Compound  Space group  System  Theory  Remark  Result
Ti2SiGe  Pmmm  -  GGA-PBEsol  -  density of states within about 0.4 eV of the Fermi level 0.637 states/eV per atom
Nb4CN2  I-4m2  neutral N vacancy (site 1 of 2), 35-atom simulation cell  GGA-PBEsol  -  density of states within about 0.4 eV of the Fermi level 0.466 states/eV per atom
WNbS2Te2  P-6m2  -  LDA  -  density of states within about 0.4 eV of the Fermi level 0.512 states/eV per atom
Rh2Ir  P-3m1  Ag dopant on an Ir site, 11.1% Ag doping, in-plane biaxial strain of -1.6%, (0001) orientation (pseudocubic {111})  GGA-PBE  -  density of states within about 0.4 eV of the Fermi level 1.284 states/eV per atom
PtPBr  P3m1  neutral P vacancy, 27-atom cell  PBE+rVV10L  doubtful  density of states within about 0.4 eV of the Fermi level 0.369 states/eV per atom
Sc5YN6  P-3m1  -  GGA-PBE  -  density of states within about 0.4 eV of the Fermi level 0.036 states/eV per atom
CdB4Sn  Pmmm  As dopant on a Sn site, x_As = 25%  r²SCAN  doubtful  density of states within about 0.4 eV of the Fermi level 0.308 states/eV per atom
W3TaS8  Pmm2  Nb dopant on a W site (site 3 of 3), 1/6 substitution  GFN1-xTB (tight binding)  -  density of states within about 0.4 eV of the Fermi level 0.593 states/eV per atom
Sn3In  I4/mmm  -  revPBE  -  density of states within about 0.4 eV of the Fermi level 0.493 states/eV per atom; highest zone-centre vibration of the computed cell 89.99 cm⁻¹
ReWO6  Pmma  As dopant on an O site (site 1 of 5), x_As = 8.33%  r²SCAN  -  density of states within about 0.4 eV of the Fermi level 0.180 states/eV per atom
6R-TaS2  R3m  neutral B interstitial, 24-atom cell  vdW-DF  -  density of states within about 0.4 eV of the Fermi level 0.421 states/eV per atom
Cu2AgPt  Pmm2  Mn dopant on a Cu site (next to 2 Ag, 6 Cu and 4 Pt), x_Mn = 6.25%  GGA-PBEsol  -  density of states within about 0.4 eV of the Fermi level 0.395 states/eV per atom; spin polarisation near the Fermi level 1.96 %; net spin moment of the cell 4.25 μB; largest spin moment on one atom 3.640 μB